DFT results

Calculations on In₂GaP₂As (No. 8) with PBE yield a formation enthalpy of -0.3 eV per atom. With PBE+D3(BJ), we obtain for PbZnTe2 (P63mc) a formation enthalpy of -0.2 eV per atom. Calculations on ordered ZnS₀.₅Se₀.₅ (No. 160) with PET-OMAD-S (machine-learned potential) yield a formation enthalpy of -0.7 eV per atom. With PBE, we obtain for Pb₃SnSeTe₃ (No. 123) a formation enthalpy of -0.4 eV per atom.